Task: estimate the LDA + Landauer transport result for the (11-23)[1-100] symmetric tilt GB in hcp Ti (remark: the same calculation in r2SCAN missed its lab check; may depend on the cell's size; its magnetic state is unsure).
Answer: AR 4.15 fΩ m², mean electron reflection probability 73.5 % and conductance per area from the Landauer formula 0.1773 ×10¹⁵ S/m²

Q: What does LAK + Landauer transport give for the bcc Mo(110) / L12 Ni3Si(111) junction (listed from the bottom up, matched at 12:4 surface cells, strained by up to 2.5%, each crystal's close-packed rows turned from the last one's by 7°) (remark: the same calculation in r2SCAN missed its lab check on sharp joins of pure metals; an idealized interface)?
A: The AR is 4.74 fΩ m², the mean electron reflection probability for incidence from the lower Mo is 86.5 %, the mean reflection probability, electrons incident from upper Ni3Si is 55.3 % and the conductance per area from the Landauer formula is 0.1496 ×10¹⁵ S/m².

Task: estimate the LAK + Landauer transport result for the asymmetric 22.6° grain boundary (13 -11 3)/(7 13 -9) (Σ13) in CsCl-type NiAl (remark: the same calculation in r2SCAN missed its lab check on pure metals' clean boundaries).
Answer: AR 0.699 fΩ m², electron reflection coefficient R (mean), (13 -11 3) side incidence 41.9 %, electron reflection coefficient R (mean), (7 13 -9) side incidence 42.7 % and conductance per area from the Landauer formula 0.6056 ×10¹⁵ S/m²

Q: What does r2SCAN + Landauer transport give for the Σ41 (443)[1-10] symmetric tilt grain boundary in fcc Al (remark: this method missed its lab check)?
A: The AR is 0.331 fΩ m², the mean electron reflection probability is 31.5 % and the conductance per area from the Landauer formula is 0.9536 ×10¹⁵ S/m².

Task: estimate the PBEsol + Landauer transport result for the Al (fcc)/WSi2 (C11b) interface in the (111)/(110) orientation (listed from the bottom up, matched at 7:3 surface cells, strained by up to 2.6%, each crystal's close-packed rows turned from the last one's by 19°) (remark: the same calculation in r2SCAN missed its lab check on sharp joins of pure metals; an idealized interface; sensitive to the cell, as the crystal has few channels).
Answer: AR 6.55 fΩ m², mean electron reflection probability for incidence from the lower Al 93.1 %, mean reflection probability, electrons incident from upper WSi2 32.0 % and conductance per area from the Landauer formula 0.09556 ×10¹⁵ S/m²

Task: estimate the r2SCAN + Landauer transport result for a twin boundary on the (20-21) plane of WC-type TaN (remark: this method missed its lab check on pure metals' clean boundaries; a lower structure may exist; sensitive to the cell, as the crystal has few channels).
Answer: AR 85.0 fΩ m², mean electron reflection probability 73.9 % and conductance per area from the Landauer formula 0.008691 ×10¹⁵ S/m²

Task: estimate the r2SCAN + Landauer transport result for the bcc Mo(110) / 4 atomic planes of rock-salt HfN(001) / bcc Mo(110) junction (listed from the bottom up, matched at 7:5:7 surface cells, strained by up to 1.7%, each crystal's close-packed rows turned from the last one's by 9° then 9°) (remark: this method missed its lab check on sharp joins of pure metals; an idealized interface).
Answer: AR 3.23 fΩ m², mean electron reflection probability 78.7 % and conductance per area from the Landauer formula 0.2437 ×10¹⁵ S/m²

Task: estimate the PBEsol + Landauer transport result for the Σ3 (11-1)/(-1-15)[1-10] asymmetric tilt grain boundary in fcc Cu (remark: the same calculation in r2SCAN missed its lab check; a lower structure may exist).
Answer: AR 0.120 fΩ m², electron reflection coefficient R (mean), (11-1) side incidence 11.2 %, electron reflection coefficient R (mean), (-1-15) side incidence 12.6 % and conductance per area from the Landauer formula 0.9902 ×10¹⁵ S/m²

Task: estimate the PBEsol with spin–orbit coupling + Landauer transport result for the C11b WSi2(110)/C11b WSi2(110) interface containing 2.8 × 10¹⁴ O atoms/cm² (listed from the bottom up, close-packed rows parallel) (remark: the same calculation in r2SCAN missed its lab check on sharp joins of pure metals; an idealized interface; sensitive to the cell, as the crystal has few channels; a lower structure may exist).
Answer: AR 11.0 fΩ m², mean electron reflection probability 59.4 % and conductance per area from the Landauer formula 0.05394 ×10¹⁵ S/m²

Task: estimate the PBEsol with spin–orbit coupling + Landauer transport result for the Σ27 (115)[1-10] symmetric tilt grain boundary in bcc W (remark: the same calculation in r2SCAN missed its lab check).
Answer: AR 1.43 fΩ m², mean electron reflection probability 53.7 % and conductance per area from the Landauer formula 0.3763 ×10¹⁵ S/m²

Task: estimate the r2SCAN + Landauer transport result for the Σ5 [001](210) symmetrical tilt boundary in face-centered cubic gold (remark: this method missed its lab check).
Answer: AR 0.259 fΩ m², mean electron reflection probability 18.8 % and conductance per area from the Landauer formula 0.7268 ×10¹⁵ S/m²

Q: What does PBEsol + Landauer transport give for the bcc Mo(110) / 3 atomic planes of Ta-terminated rock-salt TaN(111) / fcc Cu(111) junction (listed from the bottom up, matched at 10:9:12 surface cells, strained by up to 3.8%, each crystal's close-packed rows turned from the last one's by 0° then 29°) (remark: the same calculation in r2SCAN missed its lab check on sharp joins of pure metals; an idealized interface)?
A: The AR is 2.03 fΩ m², the mean electron reflection probability for incidence from the lower Mo is 71.2 %, the mean electron reflection probability for incidence from the upper Cu is 68.9 % and the conductance per area from the Landauer formula is 0.3451 ×10¹⁵ S/m².

Task: estimate the r2SCAN + Landauer transport result for the C11b MoSi2(110) / about 5 Å of melt-quenched TaN / C11b MoSi2(110) junction (the lowest in energy of 3 small samples, listed from the bottom up, close-packed rows parallel) (remark: this method missed its lab check on sharp joins of pure metals; a learned potential made the glass; sensitive to the cell, as the crystal has few channels).
Answer: AR 25.2 fΩ m², mean electron reflection probability 74.2 % and conductance per area from the Landauer formula 0.02946 ×10¹⁵ S/m²

Q: What does r2SCAN + Landauer transport give for the fcc Rh(111) / Si-terminated fluorite CoSi2(111) junction (listed from the bottom up, matched at 13:7 surface cells, strained by up to 1.3%, each crystal's close-packed rows turned from the last one's by 5°) (remark: this method missed its lab check on sharp joins of pure metals; an idealized interface; it has moments that may be an artifact)?
A: The AR is 1.84 fΩ m², the mean electron reflection probability for incidence from the lower Rh is 82.9 %, the mean reflection probability, electrons incident from upper CoSi2 is 54.9 % and the conductance per area from the Landauer formula is 0.3735 ×10¹⁵ S/m².

Task: estimate the r2SCAN + Landauer transport result for bcc-W(110)/TaN/bcc-W(110) with a roughly 10 Å melt-quenched TaN layer (the lowest in energy of 3 small samples, listed from the bottom up, close-packed rows parallel) (remark: this method missed its lab check on sharp joins of pure metals; a learned potential made the glass).
Answer: AR 5.57 fΩ m², mean electron reflection probability 81.7 % and conductance per area from the Landauer formula 0.1467 ×10¹⁵ S/m²

Q: What does PBEsol with spin–orbit coupling + Landauer transport give for a film of nitrogen-terminated, (111)-oriented rock-salt TiN, 7 atomic planes thick, between two (110) faces of C11b-phase WSi2 (listed from the bottom up, matched at 3:7:3 surface cells, strained by up to 1%, each crystal's close-packed rows turned from the last one's by 19° then 19°) (remark: the same calculation in r2SCAN missed its lab check on sharp joins of pure metals; an idealized interface; sensitive to the cell, as the crystal has few channels)?
A: The AR is 11.8 fΩ m², the mean electron reflection probability is 61.2 % and the conductance per area from the Landauer formula is 0.05171 ×10¹⁵ S/m².

Q: What does LAK + Landauer transport give for the asymmetric 48.2° grain boundary (5 -7 1)/(-1 -1 1) (Σ15) in L12 Al3Sc (remark: the same calculation in r2SCAN missed its lab check on pure metals' clean boundaries)?
A: The AR is 1.99 fΩ m², the electron reflection coefficient R (mean), (5 -7 1) side incidence is 53.5 %, the electron reflection coefficient R (mean), (-1 -1 1) side incidence is 51.5 % and the conductance per area from the Landauer formula is 0.2635 ×10¹⁵ S/m².

Task: estimate the r2SCAN + Landauer transport result for the metal-to-metal interface of bcc Mo(001) with an interfacial O dose of 28.5 × 10¹⁴ at/cm² (listed from the bottom up, close-packed rows parallel) (remark: this method missed its lab check on sharp joins of pure metals; an idealized interface; a lower structure may exist).
Answer: AR 10.6 fΩ m², mean electron reflection probability 92.9 % and conductance per area from the Landauer formula 0.08773 ×10¹⁵ S/m²

Task: estimate the PBEsol with spin–orbit coupling + Landauer transport result for the hcp Os (21-32) twin boundary (remark: the same calculation in r2SCAN missed its lab check).
Answer: AR 1.08 fΩ m², mean electron reflection probability 57.3 % and conductance per area from the Landauer formula 0.5318 ×10¹⁵ S/m²

Q: What does r2SCAN + Landauer transport give for the hcp Ru(0001) / melt-quenched W2C (thickness ≈ 10 Å) / hcp Ru(0001) trilayer (mean of 3 small samples, listed from the bottom up, close-packed rows parallel) (remark: this method missed its lab check on sharp joins of pure metals; a learned potential made the glass; the film has reacted with the leads)?
A: The AR is 2.22 fΩ m².

Task: estimate the r2SCAN + Landauer transport result for bcc-W(110)/rs-TiN(111)/bcc-W(110) with an N-terminated, 11-atomic-layer TiN film (listed from the bottom up, matched at 10:9:10 surface cells, strained by up to 1.3%, close-packed rows parallel) (remark: this method missed its lab check on sharp joins of pure metals; an idealized interface).
Answer: AR 2.28 fΩ m², mean electron reflection probability 65.0 % and conductance per area from the Landauer formula 0.2847 ×10¹⁵ S/m²

Q: What does r2SCAN + Landauer transport give for the hcp Ru(0001) / 7.1 N atoms per nm² / fcc Rh(111) junction (listed from the bottom up, strained by up to 0.3%, close-packed rows parallel) (remark: this method missed its lab check on sharp joins of pure metals; an idealized interface; it has moments that may be an artifact)?
A: The AR is 0.852 fΩ m², the mean electron reflection probability for incidence from the lower Ru is 57.5 %, the mean electron reflection probability for incidence from the upper Rh is 66.5 % and the conductance per area from the Landauer formula is 0.7278 ×10¹⁵ S/m².

Q: What does r2SCAN + Landauer transport give for the fcc Cu(111) / 4 atomic planes of hcp Ti(0001) / hcp Ru(0001) junction (listed from the bottom up, matched at 19:13:16 surface cells, strained by up to 2.4%, each crystal's close-packed rows turned from the last one's by 10° then 14°) (remark: this method missed its lab check on sharp joins of pure metals; an idealized interface)?
A: The AR is 4.10 fΩ m², the mean electron reflection probability for incidence from the lower Cu is 81.6 %, the mean electron reflection probability for incidence from the upper Ru is 87.6 % and the conductance per area from the Landauer formula is 0.2061 ×10¹⁵ S/m².

Q: What does LAK + Landauer transport give for fcc Cu(111) / ≈20 Å melt-quenched a-TaN / fcc Cu(111) (the lowest in energy of 3 small samples, listed from the bottom up, close-packed rows parallel, the two leads aligned) (remark: the same calculation in r2SCAN missed its lab check on sharp joins of pure metals; a learned potential made the glass)?
A: The AR is 7.48 fΩ m², the mean electron reflection probability is 89.3 % and the conductance per area from the Landauer formula is 0.1194 ×10¹⁵ S/m².